{"formula": "α-cristobalite SiO2(101) surface with 4.9 single silanol groups per nm²", "case": "O atom (in C6H20HfN3O3Zr; bonded to H and Zr; accepting an H bond from O) of the adsorbed product of the step Zr-O-H* + Hf(NMe2)4 → Zr-O-Hf(NMe2)3* + HNMe2 (earlier: ZrCl4 binds at O-H and loses Cl as HCl, then H2O replaces the grafted group's Cl with OH, releasing HCl (three times)), adsorbed at a surface density of 0.61 × 10¹⁴ per cm²", "xc": "r²SCAN on r²SCAN+rVV10 geometries", "remark": "the product may have lower forms", "Bader charge of O (ground state) [e]": -1.31, "Bader charge of O (with the core hole, counting its charge) [e]": -0.78, "adsorbate's gain of Bader electrons with the core hole (which overstates the charge transfer)": 0.15}
{"formula": "hydroxylated (-111) face of monoclinic-phase HfO2 bearing 2.3 terminal and 2.3 bridging OH groups per square nanometer", "case": "surface O atom (bonded to Hf, and to Hf of the adsorbate; level with the adsorbate-free surface's top heavy atom) beside the adsorbed product of the step O-H* + (O)2Hf(NEtMe)2* → (O)3Hf(NEtMe)* + HNEtMe (earlier: Hf(NEtMe)4 binds at O-H and loses NEtMe as HNEtMe, then the grafted group loses NEtMe as HNEtMe to another O-H), adsorbed at a surface density of 0.76 × 10¹⁴ per cm²", "xc": "r²SCAN on r²SCAN+rVV10 geometries", "remark": "the product may have lower forms", "Bader charge of O (ground state) [e]": -1.22, "Bader charge of O (with the core hole, counting its charge) [e]": -0.73}
{"formula": "amorphous Al2O3 with a surface OH density of 7.2 nm⁻²", "case": "O atom (bonded to C and Si, and to Al of the surface) of intact adsorbed SiMe3(OMe), adsorbed at a surface density of 0.90 × 10¹⁴ per cm²", "xc": "r²SCAN on r²SCAN+rVV10 geometries", "remark": "one small patch, and a learned potential made the glass; the surface is metastable, as it has a lower form", "Bader charge of O (ground state) [e]": -1.42, "Bader charge of O (with the core hole, counting its charge) [e]": -0.82, "adsorbate's gain of Bader electrons with the core hole (which overstates the charge transfer)": 0.10}